Task: estimate the r2SCAN + Boltzmann transport with a constant relaxation time result for YAl₂Ge₂ [P3̄m1] (r2SCAN-relaxed structure) (remark: this method missed its lab check on Hall coefficients for a constant mean free path; so anisotropic that a polycrystal's value can lie far from the mean).
Answer: ordinary low-field Hall coefficient R_H for B ∥ a at 295 K (negative for electrons) -3.85 ×10⁻¹⁰ m³/C, low-field ordinary Hall coeff. (295 K, B ∥ c, n-type negative) -1.53 ×10⁻¹⁰ m³/C and directional mean of the ordinary Hall coefficient for ω_cτ ≪ 1 at 295 K (R_H < 0 for electrons) -3.08 ×10⁻¹⁰ m³/C

Task: estimate the r2SCAN + Boltzmann transport with a constant mean free path result for Zr₂Be₁₇ [R3̄m] (r2SCAN-relaxed structure) (remark: this method missed its lab check; the bands' parts of the mean Hall coefficient nearly cancel, so unequal scattering could change even its sign).
Answer: ordinary low-field Hall coefficient R_H for B ∥ a at 295 K (negative for electrons) 1.05 ×10⁻¹⁰ m³/C, low-field ordinary Hall coeff. (295 K, B ∥ c, n-type negative) 0.935 ×10⁻¹⁰ m³/C and directional mean of the ordinary Hall coefficient for ω_cτ ≪ 1 at 295 K (R_H < 0 for electrons) 1.01 ×10⁻¹⁰ m³/C

Task: estimate the LAK + Boltzmann transport with a constant relaxation time result for La2PBr2 [P-3m1] (r2SCAN structure) (remark: the same calculation in r2SCAN missed its lab check on Hall coefficients for a constant mean free path; without dispersion, so weakly bound layers or chains may lie too far apart; so anisotropic that a polycrystal's value can lie far from the mean; numerically unsure, as it hardly conducts in one direction).
Answer: ordinary low-field Hall coefficient R_H for B ∥ a at 295 K (negative for electrons) -8.61 ×10⁻¹⁰ m³/C, low-field ordinary Hall coeff. (295 K, B ∥ c, n-type negative) -7.61 ×10⁻¹⁰ m³/C and directional mean of the ordinary Hall coefficient for ω_cτ ≪ 1 at 295 K (R_H < 0 for electrons) -8.27 ×10⁻¹⁰ m³/C

Q: What does PBEsol + Boltzmann transport with a constant relaxation time give for Ti₂InN MAX phase (r2SCAN-relaxed structure) (remark: the same calculation in r2SCAN missed its lab check on Hall coefficients for a constant mean free path)?
A: The ordinary low-field Hall coefficient R_H for B ∥ a at 295 K (negative for electrons) is -10.8 ×10⁻¹⁰ m³/C, the low-field ordinary Hall coeff. (295 K, B ∥ c, n-type negative) is -9.58 ×10⁻¹⁰ m³/C and the directional mean of the ordinary Hall coefficient for ω_cτ ≪ 1 at 295 K (R_H < 0 for electrons) is -10.4 ×10⁻¹⁰ m³/C.

Q: What does r2SCAN + spin-orbit coupling + Boltzmann transport with a constant relaxation time give for TaFeP [Pnma] (structure optimized with r2SCAN, axes chosen so that c > a > b) (remark: the same calculation in r2SCAN missed its lab check on Hall coefficients for a constant mean free path)?
A: The ordinary low-field Hall coefficient R_H for B ∥ a at 295 K (negative for electrons) is -7.89 ×10⁻¹⁰ m³/C, the ordinary Hall coefficient for B ∥ b and ω_cτ ≪ 1 at 295 K (R_H < 0 for electrons) is 2.01 ×10⁻¹⁰ m³/C, the low-field ordinary Hall coeff. (295 K, B ∥ c, n-type negative) is -14.8 ×10⁻¹⁰ m³/C and the directional mean of the ordinary Hall coefficient for ω_cτ ≪ 1 at 295 K (R_H < 0 for electrons) is -6.88 ×10⁻¹⁰ m³/C.

Q: What does LAK + Boltzmann transport with a constant relaxation time give for BaCu6As2 [P4/mmm] (r2SCAN structure) (remark: the same calculation in r2SCAN missed its lab check on Hall coefficients for a constant mean free path)?
A: The ordinary low-field Hall coefficient R_H for B ∥ a at 295 K (negative for electrons) is 5.02 ×10⁻¹⁰ m³/C, the low-field ordinary Hall coeff. (295 K, B ∥ c, n-type negative) is -5.00 ×10⁻¹⁰ m³/C and the directional mean of the ordinary Hall coefficient for ω_cτ ≪ 1 at 295 K (R_H < 0 for electrons) is 1.68 ×10⁻¹⁰ m³/C.

Task: estimate the RPBE + Boltzmann transport with electron-phonon scattering result for L12 YPt₃ [Pm3̄m] (remark: the same calculation in r2SCAN missed its lab check on Hall coefficients for a constant mean free path).
Answer: ordinary low-field Hall coefficient R_H at 295 K (negative for electrons) 2.65 ×10⁻¹⁰ m³/C and phonon-limited Hall mobility μ_H at 295 K 17 cm²/(V s)

Q: What does PBEsol + Boltzmann transport with a constant relaxation time give for Zr2CuSi4 [Cmcm] (r2SCAN structure, axes c < a < b) (remark: the same calculation in r2SCAN missed its lab check on Hall coefficients for a constant mean free path; a component's sign depends on the scattering that is assumed; so anisotropic that a polycrystal's value can lie far from the mean)?
A: The ordinary low-field Hall coefficient R_H for B ∥ a at 295 K (negative for electrons) is 7.72 ×10⁻¹⁰ m³/C, the ordinary Hall coefficient for B ∥ b and ω_cτ ≪ 1 at 295 K (R_H < 0 for electrons) is -0.801 ×10⁻¹⁰ m³/C, the low-field ordinary Hall coeff. (295 K, B ∥ c, n-type negative) is 10.8 ×10⁻¹⁰ m³/C and the directional mean of the ordinary Hall coefficient for ω_cτ ≪ 1 at 295 K (R_H < 0 for electrons) is 5.90 ×10⁻¹⁰ m³/C.

Task: estimate the RPBE + Boltzmann transport with electron-phonon scattering result for NiAs-type PtSb (remark: the same calculation in r2SCAN missed its lab check on Hall coefficients for a constant mean free path).
Answer: ordinary low-field Hall coefficient R_H for B ∥ a at 295 K (negative for electrons) -1.04 ×10⁻¹⁰ m³/C, low-field ordinary Hall coeff. (295 K, B ∥ c, n-type negative) -1.75 ×10⁻¹⁰ m³/C, directional mean of the ordinary Hall coefficient for ω_cτ ≪ 1 at 295 K (R_H < 0 for electrons) -1.28 ×10⁻¹⁰ m³/C and Hall mobility μ_H limited by electron-phonon scattering (T = 295 K, from orientationally averaged quantities) 6.9 cm²/(V s)

Q: What does LAK + Boltzmann transport with a constant mean free path give for ScRe2 [P63/mmc] (r2SCAN structure) (remark: the same calculation in r2SCAN missed its lab check; the mean Hall coefficient's sign depends on the scattering that is assumed)?
A: The ordinary low-field Hall coefficient R_H for B ∥ a at 295 K (negative for electrons) is -1.91 ×10⁻¹⁰ m³/C, the low-field ordinary Hall coeff. (295 K, B ∥ c, n-type negative) is 1.14 ×10⁻¹⁰ m³/C and the directional mean of the ordinary Hall coefficient for ω_cτ ≪ 1 at 295 K (R_H < 0 for electrons) is -0.889 ×10⁻¹⁰ m³/C.

Q: What does r2SCAN + Boltzmann transport with a constant mean free path give for A15 Zr₃Au [Pm3̄n] (r2SCAN-relaxed structure) (remark: this method missed its lab check; the mean Hall coefficient's sign depends on the scattering that is assumed; the bands' parts of the mean Hall coefficient nearly cancel, so unequal scattering could change even its sign)?
A: The ordinary low-field Hall coefficient R_H at 295 K (negative for electrons) is 0.251 ×10⁻¹⁰ m³/C.

Task: estimate the HSE06 + Boltzmann transport with a constant relaxation time result for Al₂NiSc [Cmcm] (r²SCAN geometry, a < c < b setting) (remark: the same calculation in r2SCAN missed its lab check on Hall coefficients for a constant mean free path; a component's sign depends on the scattering that is assumed; so anisotropic that a polycrystal's value can lie far from the mean).
Answer: ordinary low-field Hall coefficient R_H for B ∥ a at 295 K (negative for electrons) -0.193 ×10⁻¹⁰ m³/C, ordinary Hall coefficient for B ∥ b and ω_cτ ≪ 1 at 295 K (R_H < 0 for electrons) 2.27 ×10⁻¹⁰ m³/C, low-field ordinary Hall coeff. (295 K, B ∥ c, n-type negative) 2.36 ×10⁻¹⁰ m³/C and directional mean of the ordinary Hall coefficient for ω_cτ ≪ 1 at 295 K (R_H < 0 for electrons) 1.48 ×10⁻¹⁰ m³/C

Q: What does r2SCAN + spin-orbit coupling + Boltzmann transport with a constant relaxation time give for Ir₄Si₅ [P2₁/m] (structure optimized with r2SCAN, axes chosen so that c > a > b) (remark: the same calculation in r2SCAN missed its lab check on Hall coefficients for a constant mean free path; so anisotropic that a polycrystal's value can lie far from the mean)?
A: The directional mean of the ordinary Hall coefficient for ω_cτ ≪ 1 at 295 K (R_H < 0 for electrons) is -6.20 ×10⁻¹⁰ m³/C.

Q: What does r2SCAN + spin-orbit coupling + Boltzmann transport with a constant mean free path give for SnTa₃S₆ [P6₃/mcm] (r2SCAN-relaxed structure) (remark: the same calculation in r2SCAN missed its lab check; so anisotropic that a polycrystal's value can lie far from the mean; numerically unsure, as it hardly conducts in one direction)?
A: The ordinary low-field Hall coefficient R_H for B ∥ a at 295 K (negative for electrons) is 12.2 ×10⁻¹⁰ m³/C, the low-field ordinary Hall coeff. (295 K, B ∥ c, n-type negative) is 16.2 ×10⁻¹⁰ m³/C and the directional mean of the ordinary Hall coefficient for ω_cτ ≪ 1 at 295 K (R_H < 0 for electrons) is 13.5 ×10⁻¹⁰ m³/C.

Task: estimate the r2SCAN + spin-orbit coupling + Boltzmann transport with a constant mean free path result for RhGa₃ [Cmcm] (r²SCAN geometry, a < c < b setting) (remark: the same calculation in r2SCAN missed its lab check).
Answer: ordinary low-field Hall coefficient R_H for B ∥ a at 295 K (negative for electrons) 4.01 ×10⁻¹⁰ m³/C, ordinary Hall coefficient for B ∥ b and ω_cτ ≪ 1 at 295 K (R_H < 0 for electrons) 1.17 ×10⁻¹⁰ m³/C, low-field ordinary Hall coeff. (295 K, B ∥ c, n-type negative) 1.56 ×10⁻¹⁰ m³/C and directional mean of the ordinary Hall coefficient for ω_cτ ≪ 1 at 295 K (R_H < 0 for electrons) 2.25 ×10⁻¹⁰ m³/C

Task: estimate the r2SCAN + spin-orbit coupling + Boltzmann transport with a constant relaxation time result for MgNi₆Ge₆ [P6/mmm] (r2SCAN-relaxed structure) (remark: the same calculation in r2SCAN missed its lab check on Hall coefficients for a constant mean free path; so anisotropic that a polycrystal's value can lie far from the mean).
Answer: ordinary low-field Hall coefficient R_H for B ∥ a at 295 K (negative for electrons) -2.80 ×10⁻¹⁰ m³/C, low-field ordinary Hall coeff. (295 K, B ∥ c, n-type negative) -3.15 ×10⁻¹⁰ m³/C and directional mean of the ordinary Hall coefficient for ω_cτ ≪ 1 at 295 K (R_H < 0 for electrons) -2.92 ×10⁻¹⁰ m³/C

Task: estimate the r2SCAN + Boltzmann transport with a constant relaxation time result for thiospinel CuRh₂S₄ (r2SCAN-relaxed structure) (remark: this method missed its lab check on Hall coefficients for a constant mean free path; the mean Hall coefficient's sign depends on the scattering that is assumed).
Answer: ordinary low-field Hall coefficient R_H at 295 K (negative for electrons) -1.29 ×10⁻¹⁰ m³/C

Task: estimate the r2SCAN + Boltzmann transport with a constant mean free path result for CaRh₂B₂ [Fddd] (r2SCAN-relaxed structure, a < b < c) (remark: this method missed its lab check; the bands' parts of the mean Hall coefficient nearly cancel, so unequal scattering could change even its sign).
Answer: ordinary low-field Hall coefficient R_H for B ∥ a at 295 K (negative for electrons) 21.1 ×10⁻¹⁰ m³/C, ordinary Hall coefficient for B ∥ b and ω_cτ ≪ 1 at 295 K (R_H < 0 for electrons) 4.55 ×10⁻¹⁰ m³/C, low-field ordinary Hall coeff. (295 K, B ∥ c, n-type negative) -5.05 ×10⁻¹⁰ m³/C and directional mean of the ordinary Hall coefficient for ω_cτ ≪ 1 at 295 K (R_H < 0 for electrons) 6.85 ×10⁻¹⁰ m³/C

Q: What does r2SCAN + Boltzmann transport with a constant mean free path give for HgCd2 [I4/mmm] (r2SCAN structure) (remark: this method missed its lab check; the mean Hall coefficient's sign depends on the scattering that is assumed; the bands' parts of the mean Hall coefficient nearly cancel, so unequal scattering could change even its sign)?
A: The ordinary low-field Hall coefficient R_H for B ∥ a at 295 K (negative for electrons) is 0.816 ×10⁻¹⁰ m³/C, the low-field ordinary Hall coeff. (295 K, B ∥ c, n-type negative) is -0.183 ×10⁻¹⁰ m³/C and the directional mean of the ordinary Hall coefficient for ω_cτ ≪ 1 at 295 K (R_H < 0 for electrons) is 0.483 ×10⁻¹⁰ m³/C.

Task: estimate the PBEsol + Boltzmann transport with a constant mean free path result for ScNiB4 [Pbam] (r2SCAN structure, axes c < a < b) (remark: the same calculation in r2SCAN missed its lab check; the mean Hall coefficient's sign depends on the scattering that is assumed; so anisotropic that a polycrystal's value can lie far from the mean).
Answer: ordinary low-field Hall coefficient R_H for B ∥ a at 295 K (negative for electrons) -1.92 ×10⁻¹⁰ m³/C, ordinary Hall coefficient for B ∥ b and ω_cτ ≪ 1 at 295 K (R_H < 0 for electrons) -3.73 ×10⁻¹⁰ m³/C, low-field ordinary Hall coeff. (295 K, B ∥ c, n-type negative) 5.04 ×10⁻¹⁰ m³/C and directional mean of the ordinary Hall coefficient for ω_cτ ≪ 1 at 295 K (R_H < 0 for electrons) -0.203 ×10⁻¹⁰ m³/C

Task: estimate the HSE06 + Boltzmann transport with a constant mean free path result for trigonal BaSi₂ [P3̄m1] (r2SCAN-relaxed structure) (remark: the same calculation in r2SCAN missed its lab check).
Answer: ordinary low-field Hall coefficient R_H for B ∥ a at 295 K (negative for electrons) -1.27 ×10⁻¹⁰ m³/C, low-field ordinary Hall coeff. (295 K, B ∥ c, n-type negative) -5.26 ×10⁻¹⁰ m³/C and directional mean of the ordinary Hall coefficient for ω_cτ ≪ 1 at 295 K (R_H < 0 for electrons) -2.60 ×10⁻¹⁰ m³/C

Q: What does LAK + Boltzmann transport with a constant relaxation time give for ZrTi₂O [Cmmm] (structure optimized with r2SCAN, axes chosen so that b > a > c) (remark: the same calculation in r2SCAN missed its lab check on Hall coefficients for a constant mean free path; the mean Hall coefficient's sign depends on the scattering that is assumed)?
A: The ordinary low-field Hall coefficient R_H for B ∥ a at 295 K (negative for electrons) is -2.09 ×10⁻¹⁰ m³/C, the ordinary Hall coefficient for B ∥ b and ω_cτ ≪ 1 at 295 K (R_H < 0 for electrons) is 4.66 ×10⁻¹⁰ m³/C, the low-field ordinary Hall coeff. (295 K, B ∥ c, n-type negative) is -1.53 ×10⁻¹⁰ m³/C and the directional mean of the ordinary Hall coefficient for ω_cτ ≪ 1 at 295 K (R_H < 0 for electrons) is 0.347 ×10⁻¹⁰ m³/C.

Q: What does LAK + Boltzmann transport with a constant mean free path give for TaPtTe₅ [Cmcm] (r2SCAN-relaxed structure, a < b < c) (remark: the same calculation in r2SCAN missed its lab check; without dispersion, so weakly bound layers or chains may lie too far apart; so anisotropic that a polycrystal's value can lie far from the mean; numerically unsure, as it hardly conducts in one direction)?
A: The ordinary low-field Hall coefficient R_H for B ∥ a at 295 K (negative for electrons) is 50.0 ×10⁻¹⁰ m³/C, the ordinary Hall coefficient for B ∥ b and ω_cτ ≪ 1 at 295 K (R_H < 0 for electrons) is 7.72 ×10⁻¹⁰ m³/C, the low-field ordinary Hall coeff. (295 K, B ∥ c, n-type negative) is 14.4 ×10⁻¹⁰ m³/C and the directional mean of the ordinary Hall coefficient for ω_cτ ≪ 1 at 295 K (R_H < 0 for electrons) is 24.0 ×10⁻¹⁰ m³/C.

Q: What does r2SCAN + Boltzmann transport with electron-phonon scattering give for LiIr3 [Imm2] (axes a < c < b) (remark: this method missed its lab check on Hall coefficients for a constant mean free path)?
A: The ordinary low-field Hall coefficient R_H for B ∥ a at 295 K (negative for electrons) is 2.60 ×10⁻¹⁰ m³/C, the ordinary Hall coefficient for B ∥ b and ω_cτ ≪ 1 at 295 K (R_H < 0 for electrons) is 1.37 ×10⁻¹⁰ m³/C, the low-field ordinary Hall coeff. (295 K, B ∥ c, n-type negative) is 2.89 ×10⁻¹⁰ m³/C, the directional mean of the ordinary Hall coefficient for ω_cτ ≪ 1 at 295 K (R_H < 0 for electrons) is 2.29 ×10⁻¹⁰ m³/C and the Hall mobility μ_H limited by electron-phonon scattering (T = 295 K, from orientationally averaged quantities) is 16 cm²/(V s).

Task: estimate the r2SCAN + spin-orbit coupling + Boltzmann transport with a constant mean free path result for LaMg3 [Fm-3m] (r2SCAN structure) (remark: the same calculation in r2SCAN missed its lab check).
Answer: ordinary low-field Hall coefficient R_H at 295 K (negative for electrons) -2.02 ×10⁻¹⁰ m³/C

Q: What does r2SCAN + spin-orbit coupling + Boltzmann transport with a constant relaxation time give for VRh₃ [Pm3̄m] (r2SCAN-relaxed structure) (remark: the same calculation in r2SCAN missed its lab check on Hall coefficients for a constant mean free path)?
A: The ordinary low-field Hall coefficient R_H at 295 K (negative for electrons) is 3.07 ×10⁻¹⁰ m³/C.

Q: What does PBEsol + Boltzmann transport with electron-phonon scattering give for Ni3Si [Pm-3m] (remark: the same calculation in r2SCAN missed its lab check on Hall coefficients for a constant mean free path)?
A: The ordinary low-field Hall coefficient R_H at 295 K (negative for electrons) is -10.7 ×10⁻¹⁰ m³/C and the phonon-limited Hall mobility μ_H at 295 K is 31 cm²/(V s).

Task: estimate the PBEsol + Boltzmann transport with a constant mean free path result for YCuAl [P6̄2m] (r2SCAN-relaxed structure) (remark: the same calculation in r2SCAN missed its lab check).
Answer: ordinary low-field Hall coefficient R_H for B ∥ a at 295 K (negative for electrons) 1.24 ×10⁻¹⁰ m³/C, low-field ordinary Hall coeff. (295 K, B ∥ c, n-type negative) 0.975 ×10⁻¹⁰ m³/C and directional mean of the ordinary Hall coefficient for ω_cτ ≪ 1 at 295 K (R_H < 0 for electrons) 1.15 ×10⁻¹⁰ m³/C

Task: estimate the HSE06 + Boltzmann transport with a constant mean free path result for NiAs-type NiBi [P6₃/mmc] (r2SCAN-relaxed structure) (remark: the same calculation in r2SCAN missed its lab check).
Answer: ordinary low-field Hall coefficient R_H for B ∥ a at 295 K (negative for electrons) -0.686 ×10⁻¹⁰ m³/C, low-field ordinary Hall coeff. (295 K, B ∥ c, n-type negative) -1.75 ×10⁻¹⁰ m³/C and directional mean of the ordinary Hall coefficient for ω_cτ ≪ 1 at 295 K (R_H < 0 for electrons) -1.04 ×10⁻¹⁰ m³/C

Q: What does LAK + Boltzmann transport with a constant relaxation time give for Pt3Tl2 [P63/mmc] (r2SCAN structure) (remark: the same calculation in r2SCAN missed its lab check on Hall coefficients for a constant mean free path; the mean Hall coefficient's sign depends on the scattering that is assumed)?
A: The ordinary low-field Hall coefficient R_H for B ∥ a at 295 K (negative for electrons) is -3.84 ×10⁻¹⁰ m³/C, the low-field ordinary Hall coeff. (295 K, B ∥ c, n-type negative) is 58.4 ×10⁻¹⁰ m³/C and the directional mean of the ordinary Hall coefficient for ω_cτ ≪ 1 at 295 K (R_H < 0 for electrons) is 16.9 ×10⁻¹⁰ m³/C.

Q: What does PBEsol + Boltzmann transport with a constant relaxation time give for Hf₅Sn₃ [P6₃/mcm] (r2SCAN-relaxed structure) (remark: the same calculation in r2SCAN missed its lab check on Hall coefficients for a constant mean free path)?
A: The ordinary low-field Hall coefficient R_H for B ∥ a at 295 K (negative for electrons) is -1.45 ×10⁻¹⁰ m³/C, the low-field ordinary Hall coeff. (295 K, B ∥ c, n-type negative) is 12.0 ×10⁻¹⁰ m³/C and the directional mean of the ordinary Hall coefficient for ω_cτ ≪ 1 at 295 K (R_H < 0 for electrons) is 3.02 ×10⁻¹⁰ m³/C.

Q: What does HSE06 + Boltzmann transport with a constant relaxation time give for ZrVP [Pnma] (structure optimized with r2SCAN, axes chosen so that c > a > b) (remark: the same calculation in r2SCAN missed its lab check on Hall coefficients for a constant mean free path; the mean Hall coefficient's sign depends on the scattering that is assumed)?
A: The ordinary low-field Hall coefficient R_H for B ∥ a at 295 K (negative for electrons) is 3.96 ×10⁻¹⁰ m³/C, the ordinary Hall coefficient for B ∥ b and ω_cτ ≪ 1 at 295 K (R_H < 0 for electrons) is -5.76 ×10⁻¹⁰ m³/C, the low-field ordinary Hall coeff. (295 K, B ∥ c, n-type negative) is -5.30 ×10⁻¹⁰ m³/C and the directional mean of the ordinary Hall coefficient for ω_cτ ≪ 1 at 295 K (R_H < 0 for electrons) is -2.37 ×10⁻¹⁰ m³/C.